Calculated properties

a single Mo adatom on monolayer MoS2 under 3% of biaxial tension | transition-state theory on rev-vdW-DF2 with r2SCAN+rVV10's prefactor (remark: the same calculation in r2SCAN+rVV10 missed its lab check on barriers; assumes that the spin changes freely along the path) | rate per path of hopping in the easiest direction (25 °C) 6.9e-21 s⁻¹ | rate per path of hopping in the easiest direction (100 °C) 4.5e-14 s⁻¹ | rate per path of hopping in the easiest direction (250 °C) 2.6e-06 s⁻¹ | rate per path of hopping in the easiest direction (400 °C) 0.054 s⁻¹
Rh adatom on Rh(111), ε$_{biax}$ = −3% | transition-state theory on RPBE with PBEsol's prefactor (remark: not checked against measurements; only a scale, as the barrier is under 3 kT) | rate per path of hopping in the easiest direction (400 °C) 1.7e+11 s⁻¹
lone Cu adatom on the Ti-alloyed W(110) surface, with Ti in 25% of top-layer sites | transition-state theory on r2SCAN+rVV10 (remark: not checked against measurements; the added element's arrangement is assumed) | rate per path of hopping in the easiest direction (25 °C) 1700 s⁻¹ | rate per path of hopping in the easiest direction (100 °C) 110000 s⁻¹ | rate per path of hopping in the easiest direction (250 °C) 1.4e+07 s⁻¹ | rate per path of hopping in the easiest direction (400 °C) 2e+08 s⁻¹
one Cu atom adsorbed on two Ti monolayers grown pseudomorphically on Ta(110) | transition-state theory on r2SCAN+rVV10 with PBEsol's prefactor (remark: not checked against measurements; the added element's arrangement is assumed; only a scale, as the barrier is under 3 kT) | rate per path of hopping in the easiest direction (250 °C) 9.3e+10 s⁻¹ | rate per path of hopping in the easiest direction (400 °C) 1.8e+11 s⁻¹
single Cu adatom on a 1-ML pseudomorphic Pd overlayer on Ru(0001) | transition-state theory on PBEsol with r2SCAN+rVV10's prefactor (remark: not checked against measurements; the added element's arrangement is assumed) | rate per path of hopping in the easiest direction (25 °C) 3.8e+10 s⁻¹ | rate per path of hopping in the easiest direction (100 °C) 8.4e+10 s⁻¹
a single Ni adatom on Cu(100) | transition-state theory on r2SCAN+rVV10 (remark: this method missed its lab check on barriers) | rate per path of hopping in the easiest direction (25 °C) 13 s⁻¹ | rate per path of hopping in the easiest direction (100 °C) 2600 s⁻¹ | rate per path of hopping in the easiest direction (250 °C) 1.1e+06 s⁻¹ | rate per path of hopping in the easiest direction (400 °C) 3.1e+07 s⁻¹
single H adatom on the Ir(111) surface | transition-state theory on r2SCAN+rVV10 (remark: this method missed its lab check on barriers; a lower route may have been missed) | rate per path of hopping in the easiest direction (25 °C) 6.5e+10 s⁻¹ | rate per path of hopping in the easiest direction (100 °C) 2e+11 s⁻¹ | rate per path of hopping in the easiest direction (250 °C) 7.5e+11 s⁻¹ | rate per path of hopping in the easiest direction (400 °C) 1.6e+12 s⁻¹
single O adatom on one-layer WSe$_2$ | transition-state theory on rev-vdW-DF2 with r2SCAN+rVV10's prefactor (remark: the same calculation in r2SCAN+rVV10 missed its lab check on barriers; the saddle lies beneath the surface) | rate per path of hopping in the easiest direction (25 °C) 7.5e-24 s⁻¹ | rate per path of hopping in the easiest direction (100 °C) 1.5e-16 s⁻¹ | rate per path of hopping in the easiest direction (250 °C) 3.2e-08 s⁻¹ | rate per path of hopping in the easiest direction (400 °C) 0.0014 s⁻¹
single Ni adatom on the Co(0001) surface | transition-state theory on r2SCAN+rVV10 with RPBE's prefactor (remark: this method missed its lab check on barriers; only a scale, as the barrier is under 3 kT) | rate per path of hopping in the easiest direction (25 °C) 4e+11 s⁻¹ | rate per path of hopping in the easiest direction (100 °C) 5.9e+11 s⁻¹ | rate per path of hopping in the easiest direction (250 °C) 9e+11 s⁻¹ | rate per path of hopping in the easiest direction (400 °C) 1.1e+12 s⁻¹
single Ti adatom on the Mo(110) surface | transition-state theory on r2SCAN+rVV10 (remark: this method missed its lab check on barriers) | rate per path of hopping in the easiest direction (25 °C) 1.8e+06 s⁻¹ | rate per path of hopping in the easiest direction (100 °C) 3.2e+07 s⁻¹ | rate per path of hopping in the easiest direction (250 °C) 8.5e+08 s⁻¹ | rate per path of hopping in the easiest direction (400 °C) 5.3e+09 s⁻¹
one Bi adatom on pristine θ-TaN(0001) with Ta termination | transition-state theory on RPBE with rev-vdW-DF2's prefactor (remark: the same calculation in r2SCAN+rVV10 missed its lab check on barriers) | rate per path of hopping in the easiest direction (25 °C) 260000 s⁻¹ | rate per path of hopping in the easiest direction (100 °C) 6e+06 s⁻¹ | rate per path of hopping in the easiest direction (250 °C) 2.2e+08 s⁻¹ | rate per path of hopping in the easiest direction (400 °C) 1.6e+09 s⁻¹
single Pt adatom on the Ag(111) surface | transition-state theory on r2SCAN+rVV10 (remark: this method missed its lab check on barriers; only a scale, as the barrier is under 3 kT) | rate per path of hopping in the easiest direction (25 °C) 2.5e+11 s⁻¹ | rate per path of hopping in the easiest direction (100 °C) 3.7e+11 s⁻¹ | rate per path of hopping in the easiest direction (250 °C) 5.9e+11 s⁻¹ | rate per path of hopping in the easiest direction (400 °C) 7.6e+11 s⁻¹
Nb/Nb(110), single adatom | transition-state theory on PBEsol with r2SCAN+rVV10's prefactor (remark: the same calculation in r2SCAN+rVV10 missed its lab check on barriers; functionals disagree on its spin) | rate per path of hopping in the easiest direction (25 °C) 1.8e+07 s⁻¹ | rate per path of hopping in the easiest direction (100 °C) 1.8e+08 s⁻¹ | rate per path of hopping in the easiest direction (250 °C) 2.5e+09 s⁻¹ | rate per path of hopping in the easiest direction (400 °C) 1.1e+10 s⁻¹
isolated Pt adatom on two pseudomorphic Ru layers grown on Pt(111) | transition-state theory on RPBE (remark: not checked against measurements; the added element's arrangement is assumed; the prefactor is assumed, and may be tenfold off) | rate per path of hopping in the easiest direction (25 °C) 2.2e+06 s⁻¹ | rate per path of hopping in the easiest direction (100 °C) 5.4e+07 s⁻¹ | rate per path of hopping in the easiest direction (250 °C) 2.3e+09 s⁻¹ | rate per path of hopping in the easiest direction (400 °C) 1.9e+10 s⁻¹
Ti adatom on Ti(0001), ε$_{biax}$ = −1.5% | transition-state theory on r2SCAN+rVV10 with PBEsol's prefactor (remark: not checked against measurements) | rate per path of hopping in the easiest direction (25 °C) 4.3e+07 s⁻¹ | rate per path of hopping in the easiest direction (100 °C) 3.1e+08 s⁻¹ | rate per path of hopping in the easiest direction (250 °C) 2.9e+09 s⁻¹ | rate per path of hopping in the easiest direction (400 °C) 1e+10 s⁻¹
single Mg adatom on Si(111), with one CH3 on each top Si atom | transition-state theory on HSE06//r2SCAN+rVV10 (remark: the same calculation in r2SCAN+rVV10 missed its lab check on barriers; the prefactor is assumed, and may be tenfold off; only a scale, as the barrier is under 3 kT) | rate per path of hopping in the easiest direction (25 °C) 6.2e+12 s⁻¹ | rate per path of hopping in the easiest direction (100 °C) 7.8e+12 s⁻¹ | rate per path of hopping in the easiest direction (250 °C) 1.1e+13 s⁻¹ | rate per path of hopping in the easiest direction (400 °C) 1.4e+13 s⁻¹
Sb monomer on bare TiN(100) | transition-state theory on rev-vdW-DF2 with r2SCAN+rVV10's prefactor (remark: the same calculation in r2SCAN+rVV10 missed its lab check on barriers; the program warned about an electronic state) | rate per path of hopping in the easiest direction (25 °C) 0.0030 s⁻¹ | rate per path of hopping in the easiest direction (100 °C) 3.0 s⁻¹ | rate per path of hopping in the easiest direction (250 °C) 8000 s⁻¹ | rate per path of hopping in the easiest direction (400 °C) 630000 s⁻¹
In monomer on bare InAs(110) | transition-state theory on HSE06//r2SCAN+rVV10 with r2SCAN+rVV10's prefactor (remark: the same calculation in r2SCAN+rVV10 missed its lab check on barriers; only a scale, as the barrier is under 3 kT) | rate per path of hopping in the easiest direction (400 °C) 7.1e+10 s⁻¹
single Mo adatom on the Hf(0001) surface | transition-state theory on RPBE with PBEsol's prefactor (remark: the same calculation in r2SCAN+rVV10 missed its lab check on barriers; functionals disagree on its spin; the slab's magnetism may be an artefact) | rate per path of hopping in the easiest direction (25 °C) 2.7e+10 s⁻¹ | rate per path of hopping in the easiest direction (100 °C) 6.4e+10 s⁻¹